{"formula": "Zn4Cu2Sr9O14(20-1) surface", "sg": "C2/m, No. 12", "case": "O-terminated, with O and Sr beneath, from the bulk band edges", "xc": "DFT (r2SCAN)", "conduction band minimum below the vacuum level [eV]": 2.31}
{"formula": "V2Ba3Se8(0001) surface", "sg": "R-3m, No. 166", "case": "Ba-terminated, with 3 Se beneath, from the bulk band edges", "xc": "r2SCAN+rVV10", "ionization potential [eV]": 4.02}
{"formula": "Ba3In(BO3)3", "sg": "R-3", "case": "(31-42) surface, ending in Ba (out of Ba3B3O3) over O, half a plane of O, half a plane of O, Ba2B3O3 (out of Ba3B3O3) and 3 O", "xc": "DFT (r2SCAN)", "surface energy per unit area [J m⁻²]": 0.98}
{"formula": "CdCu2SiSe3S", "sg": "Cm, No. 8", "case": "N at the Se position (NSe), site 4b at 0.13 0.22 0.75", "xc": "r2SCAN with HSE06 band edges", "remark": "further charges may be stable", "unpaired-electron count n_unp at a net charge of 0": 1, "unpaired-electron count n_unp at a net charge of -1": 0.00}